Q: What does optB88-vdW//rev-vdW-DF2 give for TiI4 adsorbed on Si-terminated C54-TiSi2(111) precovered with 3.7 N(CH3)2 per nm² (1.36 nm² cell) (remark: the same calculation in rev-vdW-DF2 missed its lab check on clean surfaces)?
A: The surface binding energy of the adsorbate, E$_b$ (negative if bound) is -1.02 eV.

Task: estimate the r2SCAN+rVV10//rev-vdW-DF2 result for atomic Zn adsorbed on Rh(111) precovered with 15.9 Zn per nm² (1.01 nm² cell) (remark: the same calculation in rev-vdW-DF2 missed its lab check on clean surfaces; the slab's lower magnetic state isn't used).
Answer: surface binding energy of the adsorbate, E$_b$ (negative if bound) -0.77 eV and change in adsorption energy relative to the clean surface (positive = weaker binding) 1.36 eV

Q: What does optB88-vdW//rev-vdW-DF2 give for HCOOH adsorbed on Mo(321) with an I precoverage of 5.4 nm⁻² (in-plane cell area 1.11 nm²) (remark: the same calculation in rev-vdW-DF2 missed its lab check on clean surfaces; the layer rearranges into a higher form than its reference, and a lower one may exist)?
A: The surface binding energy of the adsorbate, E$_b$ (negative if bound) is -0.50 eV and the change in adsorption energy relative to the clean surface (positive = weaker binding) is 1.26 eV.

Task: estimate the HSE06-D3//r2SCAN+rVV10 result for OH on unterminated 4H-SiC(11$\bar{2}$0) (adsorbed as the whole molecule, 0.93 per square nanometre) (remark: the same calculation in r2SCAN+rVV10 missed its lab check).
Answer: adsorption energy, negative when adsorption is favourable -4.27 eV

Q: What does ωB97M-V//r2SCAN+rVV10 give for octafluorocyclobutane adsorbed on bare β-Si3N4(0001) (adsorbed as the whole molecule, 0.67 per square nanometre) (remark: not checked against measurements; the surface is metastable, as it has a lower form; at best metastable, as a reacted form is lower in r2SCAN+rVV10)?
A: The adsorption energy, negative when adsorption is favourable is -0.70 eV.

Task: estimate the ωB97M-V//r2SCAN+rVV10 result for Zr(NEtMe)4 adsorbed on GaN(0001), with OH on three in four of the top Ga atoms and H2O on the rest (adsorbed as the whole molecule, 0.95 per square nanometre) (remark: not checked against measurements; the slab has an unscreened polarization field; the surface is metastable, as it has a lower form; at best metastable, as a reacted form is lower in r2SCAN+rVV10).
Answer: adsorption energy, negative when adsorption is favourable -1.11 eV

Task: estimate the rev-vdW-DF2 result for SiCl$_4$* on CsCl-structured RuSi(110), Ru/Si-terminated, precovered with 12.3 O nm⁻² (in-plane cell area 0.97 nm²) (remark: this method missed its lab check on clean surfaces; the surface itself rearranges; the layer rearranges into a lower form than its reference; an adsorbed state may be short-lived; the layer has a lower arrangement that the search missed; the search may have missed a lower arrangement of the layer; may include a further rebuilding of the surface).
Answer: surface binding energy of the adsorbate, E$_b$ (negative if bound) -0.46 eV and change in adsorption energy relative to the clean surface (positive = weaker binding) -0.04 eV

Task: estimate the rev-vdW-DF2 result for SiHCl$_3$ adsorbed on Si-terminated Mo$_3$Si(110) precovered with 11.8 N per nm² (in-plane cell area 1.35 nm²) (remark: this method missed its lab check on clean surfaces; the surface itself rearranges; the layer rearranges into a lower form than its reference; may include a further rebuilding of the surface).
Answer: surface binding energy of the adsorbate, E$_b$ (negative if bound) -0.47 eV

Task: estimate the RPBE//rev-vdW-DF2 result for SiH3CH3 adsorbed on Si-terminated NbSi2(10-12) precovered with 9.1 Cl per nm² (1.53 nm² cell) (remark: the same calculation in rev-vdW-DF2 missed its lab check on clean surfaces; the surface itself rearranges; an adsorbed state may be short-lived; the layer has a lower arrangement that the search missed; the search may have missed a lower arrangement of the layer; may include a further rebuilding of the surface).
Answer: surface binding energy of the adsorbate, E$_b$ (negative if bound) 0.17 eV

Q: What does r2SCAN+rVV10//rev-vdW-DF2 give for Al(CH$_3$)$_2$Cl adsorbed on the PF$_3$-precovered Al-terminated RuAl(100) surface (1.9 PF$_3$/nm²) (in-plane cell area 1.07 nm²) (remark: the same calculation in rev-vdW-DF2 missed its lab check on clean surfaces; an adsorbed state may be short-lived)?
A: The surface binding energy of the adsorbate, E$_b$ (negative if bound) is -2.19 eV and the change in adsorption energy relative to the clean surface (positive = weaker binding) is -0.24 eV.

Q: What does rev-vdW-DF2 give for HCHO on N-terminated ε-TaN(10$\bar{1}$1) (remark: this method missed its lab check)?
A: The surface binding energy of the adsorbate, E$_b$ (negative if bound) is -3.20 eV and the ΔE$_f$ (vs. CH$_4$(g), H$_2$O(g), H$_2$(g)) is -0.86 eV.

Task: estimate the HSE06-D3//r2SCAN+rVV10 result for adsorbed H$_2$O$_2$ on Si(110):H with every surface Si site bearing one H (adsorbed as the whole molecule, 0.80 per square nanometre) (remark: not checked against measurements; at best metastable, as a reacted form is lower in r2SCAN+rVV10).
Answer: adsorption energy, negative when adsorption is favourable -0.19 eV

Task: estimate the RPBE//rev-vdW-DF2 result for MoBr$_4$* on Si-terminated tetragonal MoSi$_2$(112) with Cl* preadsorbed at 8.1 nm⁻² (in-plane cell area 1.24 nm²) (remark: the same calculation in rev-vdW-DF2 missed its lab check on clean surfaces; the surface itself rearranges; the layer has a lower arrangement that the search missed; may include a further rebuilding of the surface).
Answer: surface binding energy of the adsorbate, E$_b$ (negative if bound) 0.76 eV

Q: What does optB88-vdW//rev-vdW-DF2 give for Si$_2$H$_6$* on PF$_3$-precovered Ni-terminated δ-Ni$_2$Si(100) (cell axes ordered b < a < c, 2.9 PF$_3$ per nm²) (in-plane cell area 1.05 nm²) (remark: the same calculation in rev-vdW-DF2 missed its lab check on clean surfaces; the layer rearranges into a higher form than its reference, and a lower one may exist; it may split as it lands)?
A: The surface binding energy of the adsorbate, E$_b$ (negative if bound) is -2.55 eV and the change in adsorption energy relative to the clean surface (positive = weaker binding) is 0.16 eV.

Q: What does vdW-DF2 give for (CH3)2NH adsorbed on the clean Re(0001) surface (adsorbed as the whole molecule, 0.95 per square nanometre) (remark: the same calculation in r2SCAN+rVV10 missed its lab check)?
A: The adsorption energy, negative when adsorption is favourable is -0.97 eV.

Task: estimate the RPBE-D3//r2SCAN+rVV10 result for CoCp2 adsorbed on hydroxylated wurtzite ZnO(0001), with 5.6 bridging OH per nm² (coverage 0.92 per nm², intact) (remark: not checked against measurements; the slab has an unscreened polarization field; at best metastable, as a reacted form is lower in r2SCAN+rVV10).
Answer: adsorption energy, negative when adsorption is favourable -0.81 eV